{"compound": "orthorhombic VWGe2Si2", "space_group": "Amm2, No. 38", "system": "neutral vanadium antisite on the W site, 36-site supercell", "method": "r²SCAN", "density of states within about 0.4 eV of the Fermi energy [states/eV per atom]": 0.341}
{"compound": "trigonal PtSeTe", "space_group": "P-3m1, No. 164", "system": "Nb_Pt (next to 6 Te), site fraction 1/8", "method": "GGA-PBE", "density of states within about 0.4 eV of the Fermi energy [states/eV per atom]": 0.271}
{"compound": "monoclinic V2Mo8Ge3Si3", "space_group": "C2, No. 5", "system": "neutral Ge_Si (next to 2 Ge and 8 Mo), 32-site supercell", "method": "GGA-PBE", "density of states within about 0.4 eV of the Fermi energy [states/eV per atom]": 0.644}
{"compound": "TaMoN2", "space_group": "P-3m1", "system": "P substituting for N (site 2 of 2), 4.17% P", "method": "r²SCAN", "density of states within about 0.4 eV of the Fermi energy [states/eV per atom]": 0.393}
{"compound": "In5Bi", "space_group": "R-3m", "system": "neutral In vacancy (10-fold site), 24-atom cell", "method": "GGA-PBE", "density of states within about 0.4 eV of the Fermi energy [states/eV per atom]": 0.452}
{"compound": "α′-Ag3In", "system": "Cu_Ag, site fraction 1/24", "method": "r²SCAN", "remark": "doubtful", "density of states within about 0.4 eV of the Fermi energy [states/eV per atom]": 0.307}
{"compound": "monoclinic Si4CGe3", "space_group": "Cm, No. 8", "system": "neutral Cu_i, 32-site supercell", "method": "LDA", "remark": "doubtful: it relaxed to a cell whose proportions differ from the given one's by over 8%", "density of states within about 0.4 eV of the Fermi energy [states/eV per atom]": 0.130}
{"compound": "trigonal Si2CGe", "space_group": "P3m1, No. 156", "system": "neutral Va_Ge (site 3 of 3), 36-site supercell", "method": "LDA", "density of states within about 0.4 eV of the Fermi energy [states/eV per atom]": 0.166}
{"compound": "tetragonal ordered Ge0.75Sn0.25", "space_group": "P-4m2, No. 115", "system": "neutral Sn_i, 32-site supercell", "method": "r²SCAN", "density of states within about 0.4 eV of the Fermi energy [states/eV per atom]": 0.103}
{"compound": "monoclinic TiMo3Te8", "space_group": "Pm, No. 6", "method": "PBE+D3(BJ)", "density of states within about 0.4 eV of the Fermi energy [states/eV per atom]": 0.445}
{"compound": "trigonal WMoCSi", "space_group": "P3m1, No. 156", "system": "neutral Va_Si, 36-site supercell", "method": "GGA-PBEsol", "density of states within about 0.4 eV of the Fermi energy [states/eV per atom]": 0.474}
{"compound": "tetragonal Fe6AlAsN2", "space_group": "I-42m, No. 121", "system": "neutral Al_Fe (13-fold site), 40-site supercell", "method": "GGA-PBE", "density of states within about 0.4 eV of the Fermi energy [states/eV per atom]": 0.817, "spin polarisation near the Fermi level [%]": -0.95, "total spin magnetic moment of the cell [μ_B]": 18.83, "largest atomic spin magnetic moment [μ_B]": 1.742}
{"compound": "Ge5Si2C", "space_group": "P3m1", "system": "under -0.5% of biaxial strain in the (0001) plane (on the ordered crystal's own axes)", "method": "PW91", "density of states within about 0.4 eV of the Fermi energy [states/eV per atom]": 0.105}
{"compound": "WGe2SiO8", "space_group": "Immm", "system": "neutral O vacancy (next to 2 Ge and 1 W), 24-atom cell", "method": "GGA-PBEsol", "density of states within about 0.4 eV of the Fermi energy [states/eV per atom]": 0.243}
{"compound": "TiMoS4", "space_group": "P-6m2", "system": "Bi substituting for S (next to 3 Ti), 1 in 16", "method": "LDA", "density of states within about 0.4 eV of the Fermi energy [states/eV per atom]": 0.299}
{"compound": "tetragonal KNi2Se2", "space_group": "I4/mmm, No. 139", "method": "GGA-PBEsol", "density of states within about 0.4 eV of the Fermi energy [states/eV per atom]": 1.044}
{"compound": "orthorhombic TiNb2MoSi8", "space_group": "C222, No. 21", "method": "rev-vdW-DF2", "density of states within about 0.4 eV of the Fermi energy [states/eV per atom]": 0.365}
{"compound": "hexagonal ordered Al3Si0.5Ge0.5", "space_group": "P-6m2, No. 187", "method": "PBE+D3", "density of states within about 0.4 eV of the Fermi energy [states/eV per atom]": 0.433}
{"compound": "tetragonal WHfO4", "space_group": "P-421m, No. 113", "method": "AM05", "density of states within about 0.4 eV of the Fermi energy [states/eV per atom]": 0.367}
{"compound": "Pt2CuAl", "space_group": "P4/mmm", "system": "Sn substituting for Al, 25% Sn", "method": "GGA-PBE", "density of states within about 0.4 eV of the Fermi energy [states/eV per atom]": 0.239}
{"compound": "rhombohedral ordered Hf0.5Zr0.5C", "space_group": "R-3m, No. 166", "system": "neutral Zr_Hf, biaxially strained by +1% in the (0001) plane ({111} in cubic notation), cell of 32 atoms", "method": "optB88-vdW", "density of states within about 0.4 eV of the Fermi energy [states/eV per atom]": 0.154}
{"compound": "trigonal SnSi3C2Ge2", "space_group": "P3m1, No. 156", "method": "GFN1-xTB (tight binding)", "density of states within about 0.4 eV of the Fermi energy [states/eV per atom]": 0.130}
{"compound": "Ti2CN", "space_group": "R-3m", "system": "neutral Ti vacancy, 28-atom cell", "method": "rSCAN", "density of states within about 0.4 eV of the Fermi energy [states/eV per atom]": 0.201}
{"compound": "tetragonal BaMg4Si3", "space_group": "P4/mmm, No. 123", "method": "GGA-PBEsol", "density of states within about 0.4 eV of the Fermi energy [states/eV per atom]": 0.192}
{"compound": "triclinic Sn6Ge5Si", "space_group": "P1, No. 1", "system": "neutral H_i, 24-site supercell", "method": "GGA-PBE", "remark": "doubtful", "density of states within about 0.4 eV of the Fermi energy [states/eV per atom]": 0.160}
{"compound": "orthorhombic Hf5Zr2N7", "space_group": "Immm, No. 71", "system": "O_N (site 3 of 4), dopant: O, 14.3%", "method": "GGA-PBEsol", "density of states within about 0.4 eV of the Fermi energy [states/eV per atom]": 0.303}
{"compound": "hexagonal ZrTi2", "space_group": "P6/mmm, No. 191", "system": "Y_Zr, dopant: Y, 25%", "method": "r²SCAN", "density of states within about 0.4 eV of the Fermi energy [states/eV per atom]": 0.952}
{"compound": "Nb6AlIn", "space_group": "Pm-3", "method": "WC", "density of states within about 0.4 eV of the Fermi energy [states/eV per atom]": 1.273}
{"compound": "monoclinic ordered Si0.5Ge0.125Sn0.375", "space_group": "Cm, No. 8", "system": "As_Ge, site fraction 1/4", "method": "GGA-PBE", "density of states within about 0.4 eV of the Fermi energy [states/eV per atom]": 0.134}
{"compound": "TiPdSi2", "space_group": "Pmc21", "system": "neutral Ti vacancy, 32-atom cell", "method": "optB88-vdW", "density of states within about 0.4 eV of the Fermi energy [states/eV per atom]": 0.458}
{"compound": "orthorhombic Nb2V2CN3", "space_group": "Imm2, No. 44", "method": "GGA-PBE", "remark": "doubtful", "density of states within about 0.4 eV of the Fermi energy [states/eV per atom]": 0.439}
{"compound": "orthorhombic SrAg2", "space_group": "Imma, No. 74", "system": "Zr_Sr, site fraction 1/8", "method": "optB88-vdW", "density of states within about 0.4 eV of the Fermi energy [states/eV per atom]": 0.555}